Simulation summary

crystal, symmetry, method, energy gain from the polar distortion [meV atom⁻¹], polarisation switching energy barrier E_b [meV atom⁻¹]
Zr3SiO8, I-42m, "r²SCAN, an upper bound", 0.0, 0.0
SrBiO3, P2_1/c, "r²SCAN, an upper bound", 0.0, 0.0